Calculated properties

formula  case  theory  magnesium–nitrogen distance [Å]  magnesium–oxygen distance [Å]  angle N-Mg-O [deg]
gaseous Mg(NEtMe)(OH)⁻  doublet, anion of: (ethylmethylamido)(hydroxo)magnesium  ωB97X-D3(BJ)  1.975  1.884  125
gaseous Mg(NH2)(OiPr)⁺  doublet, cation of: amido(isopropoxo)magnesium  ωB97X-D3(BJ)  2.093  1.718  177